Calculated properties

Within GAM, Li3PO4 [I-42m] is found to have an elastic constant C33 of 102.9 GPa, an elastic constant C44 of 62.26 GPa, a Poisson's ratio (Hill) of 0.241, a polycrystalline longitudinal sound velocity of 7.330 km s⁻¹, an aggregate shear-wave velocity VS of 4.282 km s⁻¹ and a Debye temperature derived from elastic moduli of 655.6 K. Within PBEsol, In7P6As [R3m] is found to have an elastic constant C33 of 121.3 GPa, an elastic constant C44 of 27.44 GPa, a Poisson's ratio (Hill) of 0.292, an estimated Vickers hardness (empirical correlation) of 4.740 GPa, a polycrystalline longitudinal sound velocity of 4.671 km s⁻¹ and an aggregate shear-wave velocity VS of 2.531 km s⁻¹. Within PBEsol, AlRh₆Mo [P4/mmm] is found to have an elastic constant C33 of 423.2 GPa, an elastic constant C44 of 201.3 GPa, a Poisson's ratio (Hill) of 0.271, a polycrystalline longitudinal sound velocity of 6.466 km s⁻¹, an aggregate shear-wave velocity VS of 3.622 km s⁻¹ and a Debye temperature derived from elastic moduli of 502.3 K. PtRh₂Ti₃ [P4/mmm] was studied in SOGGA11, where its elastic constant C33 equals 270.4 GPa, its elastic constant C44 equals 57.37 GPa, its Poisson's ratio (Hill) equals 0.376, its polycrystalline longitudinal sound velocity equals 5.082 km s⁻¹, its aggregate shear-wave velocity VS equals 2.263 km s⁻¹ and its Debye temperature derived from elastic moduli equals 305.9 K. Within PBEsol, IrCr₃Zr₂ [R3̄m] is found to have an elastic constant C33 of 345.8 GPa, an elastic constant C44 of 70.43 GPa, a Poisson's ratio (Hill) of 0.360, a polycrystalline longitudinal sound velocity of 5.600 km s⁻¹, an aggregate shear-wave velocity VS of 2.615 km s⁻¹ and a Debye temperature derived from elastic moduli of 355.3 K. W₄SiC₂P [P6̄m2] was studied in PBEsol, where its elastic constant C33 equals 405.5 GPa, its elastic constant C44 equals 102.5 GPa, its Poisson's ratio (Hill) equals 0.345, its polycrystalline longitudinal sound velocity equals 5.243 km s⁻¹, its aggregate shear-wave velocity VS equals 2.549 km s⁻¹ and its Debye temperature derived from elastic moduli equals 366.6 K. Within PBEsol, GaPt₂Sc₃ [P4/mmm] is found to have an elastic constant C33 of 156.2 GPa, an elastic constant C44 of 62.81 GPa, an unscreened plasma energy averaged over polarisation directions of 4.594 eV, an intraband plasma frequency ωp (E ∥ ab) of 5.143 eV, a bare c-axis plasma frequency ωp,c of 3.227 eV and a direction-averaged ρλ of 13.21 10⁻¹⁶ Ω m². Within PBEsol, GaIrMgSr [R3m] is found to have an elastic constant C33 of 45.24 GPa, an elastic constant C44 of 23.70 GPa, an unscreened plasma energy averaged over polarisation directions of 4.447 eV, an intraband plasma frequency ωp (E ∥ ab) of 5.275 eV, a bare c-axis plasma frequency ωp,c of 1.917 eV and a direction-averaged ρλ of 15.69 10⁻¹⁶ Ω m². Within PBEsol, CdNi₆Nb [P4/mmm] is found to have an elastic constant C33 of 269.1 GPa, an elastic constant C44 of 116.3 GPa, a Poisson's ratio (Hill) of 0.311, a polycrystalline longitudinal sound velocity of 5.745 km s⁻¹, an aggregate shear-wave velocity VS of 3.006 km s⁻¹ and a Debye temperature derived from elastic moduli of 436.3 K. Ti4WRu3 [I4/mmm] was studied in PBEsol, where its elastic constant C33 equals 388.3 GPa, its elastic constant C44 equals 74.82 GPa, its Poisson's ratio (Hill) equals 0.320, its polycrystalline longitudinal sound velocity equals 5.959 km s⁻¹, its aggregate shear-wave velocity VS equals 3.065 km s⁻¹ and its Debye temperature derived from elastic moduli equals 419.4 K. Within PBEsol, Sc2RhZn3 [R-3m] is found to have an elastic constant C33 of 199.5 GPa, an elastic constant C44 of 67.04 GPa, an unscreened plasma energy averaged over polarisation directions of 4.263 eV, an intraband plasma frequency ωp (E ∥ ab) of 4.398 eV, a bare c-axis plasma frequency ωp,c of 3.979 eV and a direction-averaged ρλ of 10.86 10⁻¹⁶ Ω m². NiBaF₆ [R3̄] was studied in PBEsol+U, where its elastic constant C33 equals 61.07 GPa, its elastic constant C44 equals 11.34 GPa, its Poisson's ratio (Hill) equals 0.343, its polycrystalline longitudinal sound velocity equals 2.928 km s⁻¹, its aggregate shear-wave velocity VS equals 1.431 km s⁻¹ and its Debye temperature derived from elastic moduli equals 199.3 K. Zr3S5Te [P3m1] was studied in optPBE-vdW, where its elastic constant C33 equals 29.74 GPa, its elastic constant C44 equals 7.12 GPa and its Poisson's ratio (Hill) equals 0.237. Within PBEsol, AlMnSi [I4mm] is found to have an elastic constant C33 of 288.9 GPa, an elastic constant C44 of 195.2 GPa, a Poisson's ratio (Hill) of 0.186, a polycrystalline longitudinal sound velocity of 8.557 km s⁻¹, an aggregate shear-wave velocity VS of 5.316 km s⁻¹ and a Debye temperature derived from elastic moduli of 764.2 K. TiWNbC3 [P3m1] was studied in HISS, where its elastic constant C33 equals 636.3 GPa, its elastic constant C44 equals 264.7 GPa, its Poisson's ratio (Hill) equals 0.218, its polycrystalline longitudinal sound velocity equals 8.376 km s⁻¹, its aggregate shear-wave velocity VS equals 5.031 km s⁻¹ and its Debye temperature derived from elastic moduli equals 762.0 K. ZnYBC [P4/nmm] was studied in HSE06, where its elastic constant C33 equals 270.0 GPa, its elastic constant C44 equals 67.56 GPa, its Poisson's ratio (Hill) equals 0.236, its polycrystalline longitudinal sound velocity equals 6.358 km s⁻¹, its aggregate shear-wave velocity VS equals 3.735 km s⁻¹ and its Debye temperature derived from elastic moduli equals 520.3 K. Within PBEsol, GaPd₅Zr [P4/mmm] is found to have an elastic constant C33 of 237.5 GPa, an elastic constant C44 of 84.39 GPa, a Poisson's ratio (Hill) of 0.320, a polycrystalline longitudinal sound velocity of 5.100 km s⁻¹, an aggregate shear-wave velocity VS of 2.626 km s⁻¹ and a Debye temperature derived from elastic moduli of 349.0 K. Zn₃CuSc₂ [R3̄m] was studied in PBEsol, where its elastic constant C33 equals 184.3 GPa, its elastic constant C44 equals 52.01 GPa, its unscreened plasma energy averaged over polarisation directions equals 4.211 eV, its intraband plasma frequency ωp (E ∥ ab) equals 4.294 eV, its bare c-axis plasma frequency ωp,c equals 4.039 eV and its direction-averaged ρλ equals 12.07 10⁻¹⁶ Ω m². AgY₂O₂ [I4/mmm] was studied in PBEsol, where its elastic constant C33 equals 124.4 GPa, its elastic constant C44 equals 19.03 GPa, its Poisson's ratio (Hill) equals 0.313, its polycrystalline longitudinal sound velocity equals 4.697 km s⁻¹, its aggregate shear-wave velocity VS equals 2.452 km s⁻¹ and its Debye temperature derived from elastic moduli equals 313.4 K. Zn₂RuLa₃ [P4/mmm] was studied in PBEsol, where its elastic constant C33 equals 77.29 GPa, its elastic constant C44 equals 13.90 GPa, its Poisson's ratio (Hill) equals 0.390, its polycrystalline longitudinal sound velocity equals 3.292 km s⁻¹, its aggregate shear-wave velocity VS equals 1.398 km s⁻¹ and its Debye temperature derived from elastic moduli equals 163.1 K. Within HSE06+D3(BJ), Ti₂S₃Te [P3m1] is found to have an elastic constant C33 of 67.96 GPa, an elastic constant C44 of 22.94 GPa and a Poisson's ratio (Hill) of 0.203. Within rev-vdW-DF2, NbTaN [P4/nmm] is found to have an elastic constant C33 of 404.6 GPa, an elastic constant C44 of 88.53 GPa, a Poisson's ratio (Hill) of 0.312, a polycrystalline longitudinal sound velocity of 5.813 km s⁻¹, an aggregate shear-wave velocity VS of 3.036 km s⁻¹ and a Debye temperature derived from elastic moduli of 429.9 K. Ba₂Zn₂SiPb [P6̄m2] was studied in PBEsol, where its elastic constant C33 equals 58.03 GPa, its elastic constant C44 equals 26.61 GPa, its Poisson's ratio (Hill) equals 0.242, its polycrystalline longitudinal sound velocity equals 3.539 km s⁻¹, its aggregate shear-wave velocity VS equals 2.065 km s⁻¹ and its Debye temperature derived from elastic moduli equals 222.2 K. BaLa2SnO6 [R3] was studied in PBEsol, where its elastic constant C33 equals 98.63 GPa, its elastic constant C44 equals 34.01 GPa, its Poisson's ratio (Hill) equals 0.347, its polycrystalline longitudinal sound velocity equals 4.825 km s⁻¹, its aggregate shear-wave velocity VS equals 2.336 km s⁻¹ and its Debye temperature derived from elastic moduli equals 306.2 K. Ti₂HfC₂N [P3m1] was studied in PBEsol, where its elastic constant C33 equals 526.3 GPa, its elastic constant C44 equals 208.0 GPa, its unscreened plasma energy averaged over polarisation directions equals 5.018 eV, its intraband plasma frequency ωp (E ∥ ab) equals 5.434 eV, its bare c-axis plasma frequency ωp,c equals 4.060 eV and its direction-averaged ρλ equals 13.69 10⁻¹⁶ Ω m². In₂Co₃W [P4/mmm] was studied in HSE06, where its elastic constant C33 equals 265.6 GPa, its elastic constant C44 equals 103.8 GPa, its Poisson's ratio (Hill) equals 0.285, its polycrystalline longitudinal sound velocity equals 5.047 km s⁻¹, its aggregate shear-wave velocity VS equals 2.768 km s⁻¹ and its Debye temperature derived from elastic moduli equals 382.0 K. Within N12, CuLuO₂ [R3̄m] is found to have an elastic constant C33 of 310.7 GPa, an elastic constant C44 of 16.06 GPa and a Poisson's ratio (Hill) of 0.363. Within HSE06, Cu₃Ni₂Pt [P6̄m2] is found to have an elastic constant C33 of 282.6 GPa, an elastic constant C44 of 49.30 GPa, a Poisson's ratio (Hill) of 0.330, a polycrystalline longitudinal sound velocity of 4.835 km s⁻¹, an aggregate shear-wave velocity VS of 2.435 km s⁻¹ and a Debye temperature derived from elastic moduli of 352.9 K. Within LDA, RhCaP [P6̄m2] is found to have an elastic constant C33 of 104.6 GPa, an elastic constant C44 of 39.05 GPa, a Poisson's ratio (Hill) of 0.335, a polycrystalline longitudinal sound velocity of 5.529 km s⁻¹, an aggregate shear-wave velocity VS of 2.753 km s⁻¹ and a Debye temperature derived from elastic moduli of 347.1 K. Mo₃NbZr₂ [R3̄m] was studied in PBEsol, where its elastic constant C33 equals 275.5 GPa, its elastic constant C44 equals 54.99 GPa, its unscreened plasma energy averaged over polarisation directions equals 4.843 eV, its intraband plasma frequency ωp (E ∥ ab) equals 4.999 eV, its bare c-axis plasma frequency ωp,c equals 4.515 eV and its direction-averaged ρλ equals 11.82 10⁻¹⁶ Ω m². AlNiAgHf [P6₃mc] was studied in PBEsol, where its elastic constant C33 equals 246.7 GPa, its elastic constant C44 equals 64.22 GPa, its Poisson's ratio (Hill) equals 0.309, its polycrystalline longitudinal sound velocity equals 4.910 km s⁻¹, its aggregate shear-wave velocity VS equals 2.582 km s⁻¹ and its Debye temperature derived from elastic moduli equals 341.7 K. KNaPbHgCl6 [R3] was studied in PBEsol, where its elastic constant C33 equals 32.65 GPa, its elastic constant C44 equals 7.04 GPa, its highest phonon frequency at q = 0 for the cell used in the calculation equals 242.5 cm^-1, its mixing energy relative to K₂PbHgCl₆ and Na₂PbHgCl₆ in the R3 structure equals 4.141 meV atom⁻¹, its Poisson's ratio (Hill) equals 0.393 and its polycrystalline longitudinal sound velocity equals 2.963 km s⁻¹.